Calculated properties

1. fluorite-type americium(IV) oxide: HSE06 largest spin moment on one atom 4.973 μB